r²SCAN+rVV10 run on one Si atom on free-standing graphene with a divacancy rebuilt as three pentagons and three heptagons, activated complex for permeation (remark: bonds of the sheet break open) finished: max. harmonic vib. freq. of the guest (frozen host) = 446 cm⁻¹, 2nd highest harmonic wavenumber of the guest with the sheet frozen = 349 cm⁻¹, wavenumber of the guest's 3rd highest vibration in the harmonic approximation (sheet immobilized) = 191 cm⁻¹
r²SCAN+rVV10 run on one Se atom on free-standing monolayer h-BN with a four-atom hole (one N and its three neighbours) whose 6 rim atoms are replaced by O, at the transition state for passing through finished: max. harmonic vib. freq. of the guest (frozen host) = 163 cm⁻¹, 2nd highest harmonic wavenumber of the guest with the sheet frozen = 158 cm⁻¹
r²SCAN+rVV10 run on single F atom on pristine freestanding graphene, activated complex for permeation (remark: bonds of the sheet break open) finished: max. harmonic vib. freq. of the guest (frozen host) = 982 cm⁻¹, 2nd highest harmonic wavenumber of the guest with the sheet frozen = 272 cm⁻¹, harmonic wavenumber of the guest with the sheet held still, 3rd highest mode, negative if imaginary = -307 cm⁻¹